Simulation summary

CsPbTlBr<sub>6</sub>(11-20) (P312, trigonal), d<sub>slab</sub> = 3.8 Å | r²SCAN+rVV10 (remark: doubtful: it includes the strain energy of another functional's geometry) | surface energy 0.16 J/m²
Ta<sub>5</sub>Mo (P4/mmm, tetragonal) | r²SCAN+SOC | density of states within about 0.2 eV of the Fermi level 1.114 states/eV per atom
GeS<sub>2</sub>O<sub>8</sub> (C2/m, monoclinic) | DD-RSH-CAM | calculated widest gap near the Fermi level 8.917 eV | calculated gap between filled and empty levels 8.917 eV
YZnRhGe<sub>2</sub>(1 0 0) (I-4m2, tetragonal), d<sub>slab</sub> = 8.0 Å | AM05 (remark: doubtful: it includes the strain energy of another functional's geometry) | surface energy 1.55 J/m²
TaV<sub>2</sub>SnS<sub>8</sub> (P2/m, monoclinic), Al dopant on a vanadium site (site 2 of 2), sublattice concentration 1/4 | PBEsol+DMFT | largest lasting moment of a d shell in the paramagnet 1.864 μB | largest instantaneous moment of a d shell 2.328 μB
LaPdGeP(1 0 0) (P4/nmm, tetragonal), d<sub>slab</sub> = 12.5 Å | v2-sregTM | density of states within about 0.2 eV of the Fermi level 0.516 states/eV per atom
SnPtS<sub>4</sub> (P2/m, monoclinic) | r²SCAN+D3(BJ) | electron effective mass 0.51 electron masses
Au<sub>4</sub>AgCu<sub>2</sub> (Pbam, orthorhombic), neutral antisite Ag on the Cu sublattice, calculated in a cell of 28 atoms | r2SCAN | mean outward shift of the defect site's first shell of neighbours 0.079 Å | largest shift of a host atom 0.161 Å
WNi4 (I4/m), Mo substituting for W, 25% Mo | optB88-vdW | density of states within about 0.4 eV of the Fermi level 1.009 states/eV per atom
CaCu<sub>2</sub>S<sub>2</sub>(11-20) (P-3m1, trigonal), d<sub>slab</sub> = 11.5 Å | HSE06 | electron affinity 2.37 eV
AgAlO<sub>2</sub> (I-42d, tetragonal), neutral native O interstitial, calculated in a cell of 32 atoms | HSE06 | calculated widest gap near the Fermi level 1.477 eV | calculated gap between filled and empty levels 0.985 eV; vs measured: undoped AgAlO2 (β, cristobalite type): band gap 2.95 eV
InB<sub>4</sub>P<sub>3</sub>Sb<sub>2</sub> (Cm, monoclinic) | vdW-DF3-opt2 | density of states within about 0.4 eV of the Fermi level 0.098 states/eV per atom